Task: estimate the BEEF-vdW result for Ti<sub>2</sub>Pd<sub>3</sub>Ag [P4mm].
Answer: atomic volume 16.3 Å^3/atom